* (0 0 1) ScFe4P2 surface (P42/mnm), 8.8 Å film: DFT-HSE06 (remark: doubtful: it includes the strain energy of another functional's geometry) E_surf 1.48 J/m²
* Cu2SiSe4 (I-42m): DFT-PBEsol electronic density of states near the Fermi level (within about 0.4 eV) 0.635 states/eV per atom